Simulation summary

| Compound | Space group | Theory | Remark | ΔE_mix vs. P4mm HfZrSi₂S₂ and P4mm HfZrSi₂Se₂ [meV per atom] |
|---|---|---|---|---|
| Zr₂Hf₂Si₄Se₃S | #107 | PBEsol | doubtful: it includes the strain energy of another functional's geometry | 9.637 |